Computed values

- Fm-3m Ir(110) on Pm-3m HoMg(110), fit 2: r2SCAN+rVV10 work of separation 5.13 J m-2, shortest interfacial contact distance 2.66 Å, Φ(Ir) − Φ(HoMg) 1.37 eV